A neutral vacant silver site in LiAg2Al (space group Fm-3m) (32-atom supercell, elemental reference states) was studied in DFT-r2SCAN, where its formation enthalpy equals 0.88 eV.

Within MACE-MPA-0 (machine-learned potential), neutral sulfur on the selenium site (site 1 of 3) in ZrSSe (space group P3m1) (36-atom supercell, elemental reference states) (remark: doubtful: it includes the strain energy of another functional's geometry) is found to have a formation enthalpy of -0.40 eV.

A neutral vacant tin site in ordered Sn0.1Ge0.7Si0.2 (space group Cm) (40-atom supercell, elemental reference states) was studied in SCAN (remark: doubtful: it includes the strain energy of another functional's geometry), where its formation enthalpy equals 2.01 eV.

Within DFT (LDA), a neutral vacant oxygen site (next to 2 Hf and 1 Sn) in HfSnO4 (space group I4_1md) (24-atom supercell, elemental reference states) (remark: doubtful: it includes the strain energy of another functional's geometry) is found to have a formation enthalpy of 4.81 eV.